Crystal  Space group  Theory  Lowest optical phonon at the zone centre (negative if imaginary) [cm⁻¹]  Mean electronic relative permittivity  Long-wavelength refractive index (mean over directions)  expt.
AlAsO4  #20  DFT (PBEsol)  52.00  2.542  1.595  AlAsO4 (trigonal, P3121): refractive index 1.596 (at 589.6 nm)